Simulation summary

| crystal | space group | functional | lattice constant a [Å] | lattice constant c [Å] | density [g/cm³] | mean distance to the nearest neighbour [Å] | shortest distance between two atoms [Å] |
|---|---|---|---|---|---|---|---|
| rhombohedral CoNiCu$_{2}$ | R-3m, rhombohedral | DFT (PBEsol) | 2.467 | 24.62 | 9.394 | 2.467 | 2.467 |